[rev-vdW-DF2] reaction Ir(acac)(CO)2* → Ir(acac)(CO)* + CO* on Ir(211) precovered with 1.6 acac per nm², 1.82 nm² cell, acac: acetylacetonate (remark: this method missed its lab check on clean surfaces' barriers; the layer rearranges into a higher form than its reference, and a lower one may exist; the layer has a lower arrangement that the search missed; the search may have missed a lower arrangement of the layer): activation energy (Ea) relative to the adsorbed reactant state = 0.00 eV
[RPBE//rev-vdW-DF2] reaction Rh(EtCp)(chd)* → Rh(cyclo[C(CHCH3)CHCHCHCH])(chd)* + H* on Rh(211) precovered with 11.2 H per nm², 1.78 nm² cell, chd: 1,3-cyclohexadiene (remark: the reactant is unbound in this method, so this means little): activation energy (Ea) relative to the adsorbed reactant state = 0.64 eV
[rev-vdW-DF2] SiH(CH3)3* dissociation into SiH(CH3)2* and CH3* on Mo(110) with 2.9 preadsorbed (CH3)3CN per nm², A = 1.75 nm² (remark: this method missed its lab check on clean surfaces' barriers; only an estimate, as no saddle converged): activation energy (Ea) relative to the adsorbed reactant state = 0.98 eV, Ea,app (from the gas-phase reactant) = 0.60 eV
[r2SCAN+rVV10//rev-vdW-DF2] the reaction Ru(hfac)2(CO)2* → Ru(hfac)(CO)2* + hfac* on Ru(0001) precovered with 5.0 H per nm², 1.59 nm² cell, hfac: hexafluoroacetylacetonate (remark: the same calculation in rev-vdW-DF2 missed its lab check on clean surfaces' barriers; the search may have missed a lower arrangement of the layer; DFT didn't follow the whole path): activation energy (Ea) relative to the adsorbed reactant state = 0.87 eV